Simulation summary

Os10Ta3Hf2Sc5 (Immm, orthorhombic), (101) slab / r2SCAN meta-GGA / surface energy: 3.07 J/m2
MgNiScTaO6 (R3) / r2SCAN+U / net moment: 0.00 μB/atom